Calculated properties

1. Ru-Ni-Cu compound RuNi2Cu2 (R-3m), (10-11) facet, 4.4 Å thin film: DFT (PBEsol) work function φ 4.77 eV
2. In2MnZr2S6 (indium manganese zirconium sulfide) (C2/m), (010) facet, 5.4 Å thin film: AM05 (remark: not the ground state) largest local magnetic moment (spin contribution) 3.782 Bohr magnetons
3. Ni-Au-Ag-In compound Ni4AuAgIn6 (P2/m), neutral Ag antisite on the Ni site (AgNi) (site 3 of 4), 36 atoms per supercell: r2SCAN meta-GGA density of states within about 0.4 eV of the Fermi energy 0.419 states/eV per atom
4. ordered Hf0.5Ti0.5Al2 (F-43m), substitutional Pb on the Al site (PbAl), 1-in-32 replacement: DFT (PBEsol) density of states within about 0.4 eV of the Fermi energy 0.476 states/eV per atom
5. chalcopyrite CuGaTe2 (I-42d), substitutional Pt on the Cu site (PtCu), 1-in-8 replacement: r2SCAN meta-GGA lattice parameter along the a axis 6.023 Å, c lattice constant 12.10 Å, mean dopant-site bond length (CN = 4) 2.600 Å, relative change in volume per atom 0.361 %
6. BaCoSe2O8 (C2/m): r2SCAN meta-GGA cell volume per atom 14.9 Å^3/atom
7. La4NiPd3Zn2 (Cm): MACE-MPA-0 (machine-learned potential) S-wave velocity of the polycrystalline material 1.480 km/s, Debye temperature from elastic constants 175.6 K
8. Ca-Sn compound Ca3Sn (P6_3/mmc), neutral Sn self-interstitial (Sn_i), 24 atoms per supercell: r2SCAN meta-GGA maximum host-atom displacement 1.058 Å